{"formula": "W2Re", "sg": "C2/m", "xc": "r²SCAN", "density [g/cm³]": 19.71, "energy above competing phases [meV/atom]": 69, "cohesive energy [eV/atom]": 7.76, "states at Fermi level [per eV per atom]": 0.51}
{"formula": "Li2ZnSnSe2S2", "sg": "P2_1", "xc": "r²SCAN", "volume [Å³ per atom]": 23.1}
{"formula": "Cd11Zn12BeO24", "sg": "R3", "xc": "B3LYP", "energy of formation [eV per atom]": -1.43}
{"formula": "Fe4CoAs4", "sg": "Cm", "xc": "r²SCAN", "volume [Å³ per atom]": 14.7}
{"formula": "Sc4Pt12B", "sg": "Im-3m", "case": "neutral Sc vacancy (V_Sc), Sc-rich", "xc": "r²SCAN", "defect formation energy [eV]": 5.24}
{"formula": "Mg2Mn3O8", "sg": "R-3m", "xc": "r²SCAN", "bulk modulus [GPa]": 111}
{"formula": "Sr14Ni7O27", "sg": "P321", "xc": "r²SCAN", "bulk modulus [GPa]": 112}
{"formula": "FeNiP6", "sg": "C2/m", "xc": "r²SCAN", "shear modulus [GPa]": 120, "Young's modulus [GPa]": 284}
{"formula": "Co2SnSb", "sg": "P-6m2", "xc": "r²SCAN", "net moment [μB per atom]": 0.00}
{"formula": "Zr6RuSb2", "sg": "I4/mmm", "xc": "r²SCAN", "energy of formation [eV per atom]": -0.47}
{"formula": "KSc4Zr4Nb2C9F2", "sg": "R3m", "xc": "r2SCAN+rVV10", "share of the equilibrium shape on its main form of face [%]": 68, "formation energy of a 5 nm particle [eV per atom]": -1.132, "sphericity of the equilibrium shape": 0.58}
{"formula": "CdZnGa3As3Se2", "sg": "C2", "xc": "r2SCAN+rVV10", "net moment [μB per atom]": 0.00}
{"formula": "BaMn4FeGeP2", "sg": "P4/mmm", "xc": "r²SCAN", "shear modulus [GPa]": 29, "Young's modulus [GPa]": 75}
{"formula": "Cu2PtGa", "sg": "P4/mmm", "xc": "r2SCAN+rVV10", "density [g/cm³]": 12.53, "energy above competing phases [meV/atom]": 7, "cohesive energy [eV/atom]": 4.69, "states at Fermi level [per eV per atom]": 0.42}
{"formula": "Cs4Bi2S", "sg": "C2/m", "xc": "r2SCAN+rVV10", "net moment [μB per atom]": 0.00}
{"formula": "LaCo2Ge2", "sg": "I4/mmm", "xc": "r²SCAN", "shear modulus [GPa]": 65, "Young's modulus [GPa]": 161}
{"formula": "BiTaO5", "sg": "P-1", "xc": "r²SCAN", "net moment [μB per atom]": 0.00}
{"formula": "Ti3TaNi12", "sg": "P-6m2", "xc": "r²SCAN", "root-mean-square Fermi velocity [10⁵ m/s]": 2.81, "plasma frequency along a [eV]": 1.81, "plasma frequency along b [eV]": 1.81, "plasma frequency along c [eV]": 2.64}
{"formula": "Ta2W3Zn", "sg": "P4/nmm", "xc": "r²SCAN", "remark": "the magnetic order is undecided", "largest atomic moment [μB]": 0.23, "magnetisation [T]": 0.05, "size of the spin polarisation at Fermi level [%]": 5, "lead of parallel spins over the best other order [meV per magnetic atom]": -0.1}
{"formula": "AgBe2AlO4", "sg": "P-3m1", "xc": "r2SCAN+rVV10", "net moment [μB per atom]": 0.00}
{"formula": "PdHf15O32", "sg": "C2", "xc": "HSE06", "calculated band gap [eV]": 3.49}
{"formula": "KBa7Sb3Te3", "sg": "R3", "case": "(11-20) surface", "xc": "r2SCAN+rVV10", "surface energy [J/m²]": 0.64}
{"formula": "Ta3Ru4Cd2", "sg": "I4/mmm", "xc": "r²SCAN", "energy of formation [eV per atom]": -0.32}
{"formula": "Ta8NiPd", "sg": "P4/mmm", "xc": "r²SCAN", "energy of formation [eV per atom]": -0.07}